Calculated properties

crystal, space group, theory, density [g/cm³], energy above competing phases [meV/atom], cohesive energy [eV/atom], states at Fermi level [per eV per atom]
C2 V3, "R-3m, #166", DFT (r2SCAN), 5.84, 21, 6.45, 0.47